Within EAM (force field), Pt2AgAu5 (space group I4/mmm) (-3% uniaxial strain along [110], other dimensions held) is found to have a wavenumber of the lowest-lying optical phonon at the Brillouin zone centre (negative if imaginary) of 51.41 cm-1. Within DFT-r2SCAN, Al5 As1 Sb4 (space group Imm2, No. 44) is found to have a wavenumber of the lowest-lying optical phonon at the Brillouin zone centre (negative if imaginary) of 58.89 cm-1, a lattice thermal conductivity at 300 K, averaged over x, y and z of 36.72 W/m-K and an isotopically pure lattice thermal conductivity κ_pure at 300 K, averaged over x, y and z of 37.80 W/m-K.